Within vdW-DF-cx, a (100) slab of Mo1 Ta3 in Pmma (4.6 Å film) is found to have a computed E_g of 0.00 eV.

A Ba_i (q = 0) center in Ba5 Ga5 Sn1 in P-6m2 (33-atom cell) was studied in OFR2, where its average DOS within approximately ±0.4 eV of the Fermi level equals 0.357 states/eV per atom.

Within r2SCAN meta-GGA, Ge substituting for As in CuAsSe in Pnma (1 in 8) is found to have a unit-cell parameter a of 11.74 Å, a b lattice parameter of 3.897 Å, a lattice constant c of 5.600 Å, an average of the 4 shortest interatomic distances from the doping site of 2.460 Å and an atomic volume change ΔΩ/Ω_0 of -0.293 %.

A neutral H interstitial in CdZnIn4O8 in R3m (28-atom cell, from the pure elements) was studied in HSE06 hybrid DFT (remark: doubtful: it includes the strain energy of another functional's geometry), where its defect formation energy equals 0.34 eV.